Simulation summary

crystal & symmetry & case & theory & isotropic ¹³C hyperfine coupling a [MHz] & axial ¹³C hyperfine coupling b (A∥ = a + 2b) [MHz] & net spin on the atom (in its Voronoi cell) [electrons] \\
\hline
4H-SiC & P63mc & B on Si's site next to interstitial C, 4H polytype, charge 0, spin 1/2, on the hexagonal site of Si, about Cs symmetry, nucleus: C with 4 Si at 1.87 to 1.89 Å, 4.29 Å from the atom with the most spin, mean of 2 alike & PBEsol on HSE06 geometries & 12.5 & 1.27 & 0.013 \\